{"formula": "orthorhombic CSi5", "sg": "#44", "xc": "GFN1-xTB (tight binding)", "bulk modulus [GPa]": 113}
{"formula": "rhombohedral Se3TeZn4", "sg": "#160", "xc": "optB88-vdW", "bulk modulus [GPa]": 60}
{"formula": "tetragonal CsF2Na", "sg": "#123", "xc": "PET-MAD-S 1.6 (machine-learned potential)", "bulk modulus [GPa]": 32}
{"formula": "ReSSe", "sg": "P-3m1", "xc": "PBE+D3(BJ)", "bulk modulus [GPa]": 55}
{"formula": "monoclinic CuIn3Sn", "sg": "#8", "xc": "PET-OMat-S (machine-learned potential)", "bulk modulus [GPa]": 48}
{"formula": "YPt2", "sg": "Fd-3m", "xc": "PET-MAD-S 1.6 (machine-learned potential)", "bulk modulus [GPa]": 152}
{"formula": "monoclinic Co2Fe3", "sg": "#12", "xc": "PET-OMat-S (machine-learned potential)", "bulk modulus [GPa]": 175}
{"formula": "hexagonal Br2PPb2Rb", "sg": "#187", "xc": "RPBE", "bulk modulus [GPa]": 25}
{"formula": "trigonal Al2NP", "sg": "#156", "xc": "DFT (PBE)", "bulk modulus [GPa]": 111}
{"formula": "orthorhombic Al2AsP", "sg": "#31", "xc": "PET-OMAD-S (machine-learned potential)", "bulk modulus [GPa]": 75}
{"formula": "trigonal Al3AsSb2", "sg": "#156", "xc": "DFT (PBE)", "bulk modulus [GPa]": 54}
{"formula": "rock-salt indium nitride", "sg": "#225", "case": "in the ScN lattice", "xc": "DFT-LDA", "bulk modulus [GPa]": 340, "measured": "unstrained InN (rocksalt, Fm-3m): bulk modulus 170 GPa"}